Simulation summary

1. polar orthorhombic (Pca21) ZrO2 with Ce on 12.5% of the cation sites, with the dopants filling adjacent cation planes in turn, normal to the polar phase's a axis, stress-free, Zr28Ce4O64 cell: HSE06 on r2SCAN+rVV10 geometries (remark: not checked against measurements) calculated bandgap energy (counting any defect levels) 3.85 eV
2. free pair of neutral germanium and thallium atoms, lowest-lying state found, central collision (b = 0), energy in the centre-of-mass frame: scalar-relativistic Hartree-Fock (remark: not checked against measurements; lacks spin-orbit coupling, which matters here) minimum interatomic separation R_min in a collision at 1 eV 2.116 Å, minimum interatomic separation R_min in a collision at 3 eV 1.970 Å, minimum interatomic separation R_min in a collision at 10 eV 1.722 Å, minimum interatomic separation R_min in a collision at 30 eV 1.452 Å, minimum interatomic separation R_min in a collision at 100 eV 1.173 Å
3. cubic cadmium telluride (F-43m, #216), APB on (110), slid off the ideal structure parallel to the fault plane, biaxially compressed by 2% in that plane, fault repeat distance 31 Å: DFT-r2SCAN (remark: not checked against measurements) calculated narrowing of the energy gap Eg 0.570 eV, ΔEv relative to the perfect crystal 0.297 eV, CBM shift relative to the perfect crystal -0.273 eV
4. amorphous oxide of In and Zn in the atomic ratio 1:1, Zn atom (bonded to 4 O; 2.81 Å from the defect) at an O vacancy holding one H (charge +1; as H on metal; the missing O was bonded to 3 In and 1 Zn; nearest metals In at 2.0 Å, In at 2.3 Å, In at 2.5 Å, Zn at 2.6 Å and Zn at 2.6 Å): LAK on r2SCAN geometries (remark: such values missed their lab check; a learned potential made the glass) ⁶⁷Zn C_Q -20.7 MHz
5. bare Ni(111) surface, surface Ni atom (bonded to 9 Ni; level with the surface's top heavy atom; one of 16 alike): r2SCAN on r2SCAN+rVV10 geometries ground-state Bader charge of Ni -0.03 e, final-state partial charge on Ni from Bader analysis, including the charge of the core hole 0.12 e, Ni atomic spin moment (ground state) 0.79 μB, local spin magnetic moment on Ni in the core-hole state -0.04 μB
6. gaseous Ni(NH2)⁻, anion of: amidonickel: ωB97M-V//ωB97X-D3(BJ) (remark: a ground state's spin is unsure) spin multiplicity of the ground state 3
7. fluorine-on-oxygen substitutional defect in InGaZnO4 (amorphous, low density, 4.75 g/cm³): HISS (remark: a learned potential made the glass; not checked against measurements; the sites that gave a value needn't be typical) standard deviation σ of the site-resolved reaction energies for filling oxygen vacancies of charge +2 from ½F2 to give defects of charge +1 with the Fermi level at the bottom of the conduction band 0.53 eV
8. amorphous indium gallium zinc oxide with an atomic ratio of In:Ga:Zn = 5:1:3, O atom (bonded to 3 In and 1 Zn at 2.10 to 2.14 Å), no defects, quench #4: LAK on r2SCAN geometries (remark: such values missed their lab check; a learned potential made the glass) electric quadrupole coupling constant C_Q of the O-17 nucleus -2.76 MHz
9. Ti(OMe)4 adsorbed on bare Cu(111), adsorbed as the whole molecule, 1.14 per square nanometre: rev-vdW-DF2 (remark: the same calculation in r2SCAN+rVV10 missed its lab check; counts from the monomer, though the vapour can be largely dimers) energy of adsorption, negative when adsorption is favorable -0.83 eV
10. B4 zinc oxide, Nb replacing Zn (Nb_Zn), charge state +3, free-carrier scattering neglected, defect concentration 1 × 10²⁰ cm⁻³, directionally averaged: r2SCAN + T-matrix and Boltzmann transport (remark: this method missed its lab check on dopants that give free carriers; the change in the bonds probably reaches beyond the atoms calculated) lattice thermal conductivity at 300 K with defect scattering from the mass difference only 45.4 W/m·K
11. amorphous Si3N4 film surface with NH2 and NH site densities of 4.3 and 4.3 nm⁻², respectively, reaction [C5H7O2]* + MoCl5 → Cl* + [C5H7O2]MoCl4 at a full inhibitor layer of acetylacetone (enol) (bound by Hacac + NH2* → C5H7O2* + NH3; 3.4 per nm²), less one molecule per cell,, lateral cell area: 1.16 nm²: r2SCAN+rVV10 (remark: one patch of a glass that a learned potential made; the slab has a lower form) Bader atomic charge of the Si atom taking part in the reaction, at the transition state 3.07 e, Bader atomic charge of the O atom taking part in the reaction, at the transition state -1.22 e, Bader atomic charge of the Mo atom taking part in the reaction, at the transition state 2.08 e, Bader atomic charge of the Cl atom taking part in the reaction, at the transition state -0.53 e
12. Al2O3(0001) (α phase, clean surface), C atom (bonded to 3 H and Pt; one of 3 alike) of intact adsorbed Pt(MeCp)Me3, adsorbate coverage of 0.73 per nm²: r2SCAN on r2SCAN+rVV10 geometries ground-state Bader charge of C -0.13 e, final-state partial charge on C from Bader analysis, including the charge of the core hole -1.03 e, Bader electron gain ΔN of the adsorbate in response to core ionization (overestimates the transferred charge) 0.08, range of initial-state C 1s core-level shifts among like atoms (max − min) 0.23 eV
13. reaction Rh(C2H4)2(acac)* → Rh(C2H4)(acac)* + C2H4* on Rh(211), acac: acetylacetonate: harmonic transition-state theory on r2SCAN+rVV10//rev-vdW-DF2 (remark: the same calculation in rev-vdW-DF2 missed its lab check on barriers; DFT didn't follow the whole path; the slab's lower magnetic state isn't used) log10(k1/s⁻¹), forward step, T = 200 °C 10.2, log10(k1/s⁻¹), forward step, T = 300 °C 10.8, log10(k1/s⁻¹), forward step, T = 400 °C 11.3, log10 of the reverse rate coefficient in s⁻¹ per surface site at 300 °C, for unit coverages of the reacting species -4.5, log10 of the reactive sticking coefficient at 300 °C 0.0
14. bare TiN(100), O atom (in CH3O2S; bonded to S, and to Ti of the surface; one of 2 alike) of reacted MeSO3H (split into CH3O2S (on Ti) and OH (on Ti)), coverage 0.86 per nm²: PBEsol ΔSCF on r2SCAN+rVV10 geometries (remark: its lab check passed, but had no case like this; other products may be lower) O 1s binding energy (referenced to the Fermi level, calibrated to one measured line) 532.14 eV
15. CH3C(CH2)OH(ads) on Ru(10-11): optB88-vdW//rev-vdW-DF2 (remark: the same calculation in rev-vdW-DF2 missed its lab check on binding energies) Gibbs free energy change on adsorption (harmonic) at 200 °C and 10 Pa -0.32 eV, Gibbs free energy change on adsorption (harmonic) at 300 °C and 10 Pa -0.04 eV, Gibbs free energy change on adsorption (harmonic) at 400 °C and 10 Pa 0.24 eV
16. a-SiO2 with a surface OH coverage of 4.1 per nm², reaction O-H* + Hf(MeCp)2Me(OMe) → O-Hf(MeCp)2(OMe)* + CH4 (Hf(MeCp)2Me(OMe) = methoxo(methyl)bis(methylcyclopentadienyl)hafnium), 1.45 nm² surface unit cell, gas-phase pressure of 10 Pa: transition-state theory on HSE06-D3(BJ)//r2SCAN+rVV10 (remark: r2SCAN+rVV10 missed its lab check on sticking probabilities; a lower path may exist; one patch of a glass that a learned potential made; the reference surface relaxed to a lower form; the slab has a lower form; with estimated vibrations) log10 of the net rate per site in s⁻¹ at 150 °C, for this reaction in the absence of competing ones 2.4, log10 of the net rate per site in s⁻¹ at 250 °C, for this reaction in the absence of competing ones 3.6, log10 of the net rate per site in s⁻¹ at 350 °C, for this reaction in the absence of competing ones 2.7, log10 of the net rate per site in s⁻¹ at 450 °C, for this reaction in the absence of competing ones 1.9